| formula | system | functional | magnetisation integrated within the N's atomic spheres at t = 4.3 fs [Bohr magnetons] | magnetisation integrated within the N's atomic spheres at t = 9.02 fs [Bohr magnetons] | magnetisation integrated within the N's atomic spheres at t = 13.7 fs [Bohr magnetons] | magnetisation integrated within the N's atomic spheres at t = 20.72 fs [Bohr magnetons] | magnetisation integrated within the N's atomic spheres at t = 29.36 fs [Bohr magnetons] | magnetisation integrated within the N's atomic spheres at t = 44.13 fs [Bohr magnetons] |
|---|---|---|---|---|---|---|---|---|
| initially bare TiN(100), with N replaced by 3 Cl at 2.8 per nm² | recoil ejection of N from the surface, kick along the outward normal to the N atom, which has 4 N-Ti bonds to the surface and lies 2.65 Å below the highest atom, 0.71 nm² cell at 0 K, one trajectory after a recoil of 11.79 eV | r²SCAN molecular dynamics | 0.00 | 0.00 | 0.58 | 0.74 | 0.00 | 0.47 |